Calculated properties

C15 CaPt2 [Fd-3m] (r2SCAN structure) was studied in LAK, where its ρλ at constant λ equals 11.1 ×10⁻¹⁶ Ω m². gaseous MoBr (name: molybdenum monobromide) was studied in PBE0-D3(BJ)//ωB97X-D3(BJ) (remark: not checked against measurements; includes a large, rough spin-orbit shift), where its vertical ionisation energy (VIE) equals 8.12 eV and its adiabatic ionization energy equals 8.08 eV. Within DD-PBE0 on HSE06 geometries, V_Ge in zinc-blende Si0.5Ge0.5 (an ordered alloy, charge -2, spin 1, about D2d symmetry) (remark: a lower, rearranged state exists; the state is in doubt) is found to have a total spin population on the Ge atoms of 0.68 electrons and a total spin population on the Si atoms of 1.32 electrons. Silicon atoms randomly occupying titanium lattice sites in titanium disilicide (TiSi2) [Fddd] (2.9 per 100 lattice sites, or 9% of the Ti sites) was studied in GGA-PBEsol, where its typical spacing from one titanium atom to the closest other titanium atom equals 3.16 Å, its typical dNN(Ti→Si) equals 2.53 Å and its typical spacing from one silicon atom to the closest other silicon atom equals 2.50 Å. Within HSE06-D3(BJ)//r2SCAN+rVV10, the reaction SiMe3(NHSiMe3) → hmds* + H* (by N-H scission, opening one of the surface's Si-N bonds; SiMe3(NHSiMe3) = hexamethyldisilazane) on amorphous Si3N4 with 4.3 NH2 and 4.3 NH per 100 Å² of surface (1.16 nm² cell) (remark: not checked against measurements; its edge-sharing tetrahedra may be unusually reactive; one patch of a glass that a learned potential made; the slab has a lower form) is found to have a reaction energy before product desorption, relative to the separated reactants, with the surface annealed of -0.22 eV. Within PBEsol + Boltzmann transport with a constant mean free path, NiSi2P3 [Imm2] (r2SCAN structure, axes a < c < b) (remark: the same calculation in r2SCAN missed its lab check; so anisotropic that a polycrystal's value can lie far from the mean) is found to have an apparent Hall density at T = 295 K based on the magnitude of the average RH of 0.376 ×10²² cm⁻³ and a μH/λ at 295 K (mean free path λ in nm) of 5.04 cm2/V·s. Within harmonic transition-state theory on rev-vdW-DF2, CoCl2* → CoCl* + Cl* on the Si-terminated CoSi2(111) surface (remark: this method missed its lab check on barriers) is found to have a log10 of the forward rate constant in s⁻¹ at 200 °C of 10.2, a log10 of the forward rate constant in s⁻¹ at 300 °C of 10.6, a log10 of the forward rate constant in s⁻¹ at 400 °C of 10.9, a log10 of the reverse rate constant in s⁻¹ at 300 °C, per site at unit coverages of 10.2 and a log10 of the reactive sticking coefficient at 300 °C of 0.0. the Si-O bond-breaking step in wet etching of SiO2 (modeled by the SiF3-OSi(OH)F2 cluster) by liquid water (3 further explicit waters, in pure water, an alternative to the lowest path found, associative path) was studied in PBE0-D3(BJ)/SMD//B3LYP-D4 (remark: this method missed its lab check; rough, as a constrained structure stands in for a saddle), where its Δ‡G at 25 °C (greatest increase from the reactants or any preceding local minimum) equals 31.9 kJ/mol. Within HSE06 on r2SCAN geometries, a Ga atom (bonded to 4 O; 3.80 Å from the defect) at an O vacancy holding two H (charge +2; as one H on metal and a hydroxyl; the missing O was bonded to 1 In, 2 Ga and 1 Zn; nearest metals Zn at 1.8 Å, In at 2.0 Å, Ga at 2.4 Å, Ga at 2.8 Å and Ga at 3.2 Å) in amorphous In-Ga-Zn oxide (In:Ga:Zn = 1:2:1) (remark: such values missed their lab check; a learned potential made the glass; includes a lasting rearrangement of the glass) is found to have a ⁷¹Ga QCC (C_Q) of 11.2 MHz. Within HSE06 (relaxed in HSE06), Cl occupying the oxygen site in a-Ga2O3 (at an O site originally bonded to Ga at 1.83 Å, Ga at 1.91 Å, Ga at 1.92 Å, Fermi level at the conduction band minimum, against ½Cl2 and ½O2) (remark: a learned potential made the glass; not checked against measurements; one site in one model; the ion has left its site, so it's more like an interstitial near a neutral vacancy) is found to have an E^f (q = -1) of 3.19 eV. Within PBEsol ΔSCF on r2SCAN+rVV10 geometries, a C atom (in C3H8N; bonded to 3 H and N) of the adsorbed product of the step Hf(NEtMe)4 → Hf(NEtMe)3* + NEtMe* on pristine TiN(100) (coverage 0.86 per nm²) (remark: not checked against measurements; the product may have lower forms; the hole is probably overscreened in this small cell) is found to have a core-level C 1s binding-energy shift (relative to C bonded to 3 H and N in gaseous Hf(NEtMe)4, after adding the adsorbate-free surface's work function) of -1.72 eV. C2* decomposition to 2 C* over Al3Ta(110) with Al termination was studied in optB88-vdW//rev-vdW-DF2 (remark: the same calculation in rev-vdW-DF2 missed its lab check; a much lower path may exist), where its reaction barrier measured from the adsorbed reactant equals 2.21 eV. the gas-phase dissociation SiPhF3⁻ → SiF3⁻ + Ph was studied in ωB97M-V//ωB97X-D3(BJ) (remark: not checked against measurements; the ion is at best metastable; a dipole-bound anion wouldn't show in this basis), where its dissociation energy D_0 equals 2.19 eV. A surface O atom (bonded to H and Hf, and to Hf of the adsorbate; level with the adsorbate-free surface's top heavy atom; one of 2 alike) beside intact adsorbed HfCl4 on amorphous HfO2 with 6.7 OH groups/nm² (coverage 0.84 per nm²) was studied in PBEsol ΔSCF on r2SCAN+rVV10 geometries (remark: its lab check passed, but had no case like this; one small patch, and a learned potential made the glass), where its O 1s core ionization energy (relative to the vacuum level of the surface with no adsorbate, calibrated using one experimental peak) equals 536.55 eV and its ΔEB(O 1s) relative to the substrate line equals 2.03 eV. the gas-phase insertion Pt(CH3)2(CO)2 + SiH2 → Pt(SiH2CH3)(CH3)(CO)2 was studied in ωB97X-D3(BJ), where its first reactant's reacting Pt–C bond length equals 2.09 Å, its Mayer bond order of the first reactant's reacting platinum–carbon bond equals 0.88 and its Pt Hirshfeld charge (first reactant) equals 0.27 e. the reaction N2H4* → 2 NH2* on Mo(110) was studied in r2SCAN+rVV10//rev-vdW-DF2 (remark: the same calculation in rev-vdW-DF2 missed its lab check), where its reaction barrier measured from the adsorbed reactant equals 0.39 eV and its transition-state energy referenced to the vapor-phase reactant equals -1.49 eV. The reaction MoCl5 → MoCl4* + Cl* at a full inhibitor layer of acetic acid (bound by AcOH + OH* → C2H3O2* + H2O; 3.9 per nm²) on amorphous Ta2O5 with 4.7 OH per nm² (1.27 nm² cell) was studied in optB88-vdW//r2SCAN+rVV10 (remark: not checked against measurements; a lower path may exist; one patch of a glass that a learned potential made; the reference layer relaxed to a lower form; the slab has a lower form; the top may be a constrained point on the way into the layer), where its ΔE‡ relative to the separated reactants equals -0.28 eV. cyclo[C(CHCH2)CHCHCHCH] adsorbed on Ru(0001) was studied in rev-vdW-DF2 (remark: this method missed its lab check), where its E_form using CH4 gas and H2 gas as references equals 4.73 eV. Within PBE0-D3(BJ)//ωB97X-D3(BJ), e + NiPr2 → CH3 + CH3CHNCH(CH3)2+ + 2e (dissociative ionization, gas phase) (parent molecule: diisopropylaminyl radical) (remark: not checked against measurements) is found to have a thermodynamic threshold energy at 0 K of 9.16 eV. Within rev-vdW-DF2, the Ru_Ti point defect 1.3 Å beneath the Al-terminated (110) surface of γ-TiAl (indices of the four-atom cell) is found to have a Ru height above the topmost atoms of the clean surface of -1.45 Å, an off-center displacement of Ru of 0.14 Å, a Ru–Ti NN distance of 2.63 Å, a Ru–Al NN distance of 2.70 Å, a QTAIM charge of Ru of -2.31 e and a maximum displacement of the host atoms of 0.16 Å. Within ωB97M-V//ωB97X-D3(BJ), the gas-phase dissociative ionization e⁻ + SnCl2(OtBu) → SnCl2 + OtBu⁺ (rearranged) + 2 e⁻ (remark: not checked against measurements) is found to have a thermodynamic threshold energy at 0 K of 7.24 eV. B_Sb in B3 aluminum antimonide (charge -2, no free-carrier scattering) was studied in HSE06 (partly with r2SCAN force constants) + T-matrix and Boltzmann transport (remark: the same calculation in r2SCAN missed its lab check on dopants that give free carriers; the defect's scattering is probably a little low), where its phononic thermal conductivity at 300 K with 1 × 10¹⁷ defects per cubic centimeter equals 68.3 W m⁻¹ K⁻¹, its lattice thermal conductivity (LTC) with 1 × 10^18 defects/cm^3 at T = 300 K equals 65.7 W m⁻¹ K⁻¹, its phonon contribution to the thermal conductivity at 300 K with 1 × 10¹⁹ defects per cm³ equals 52.3 W m⁻¹ K⁻¹, its lattice thermal conductivity at 300 K for a defect concentration of 1 × 10²⁰ cm⁻³ equals 28.0 W m⁻¹ K⁻¹ and its κph (T = 300 K, n_def = 1 × 10²¹ cm⁻³) equals 10.4 W m⁻¹ K⁻¹. Re_i in diamond cubic silicon [Fd-3m] (charge 0, spin 1/2, about D2 symmetry, nucleus: Si with 4 Si at 2.36 Å, 6.08 Å from the atom with the most spin, mean of 8 alike) was studied in PBEsol on HSE06 geometries (remark: not a gapped ground state in this method; sensitive to the k-mesh; the isotropic part lacks core polarization), where its isotropic ²⁹Si hyperfine parameter A_iso equals -7.97 MHz and its axial spin-dipolar term b of the ²⁹Si A-tensor (A∥ = a_iso + 2b) equals -0.39 MHz. B19 AuCd [Pmma] ((110) top surface, current in that plane and perpendicular to [001], single crystal with fully diffuse surfaces) was studied in r2SCAN + a Boltzmann size-effect model (remark: not checked against measurements; its bulk resistivity comes from a calculation that missed its lab check), where its ρ_film (5 nm, 295 K) equals 14.9 μΩ·cm, its ρ_film (10 nm, 295 K) equals 11.2 μΩ·cm and its ρ_film (20 nm, 295 K) equals 9.18 μΩ·cm.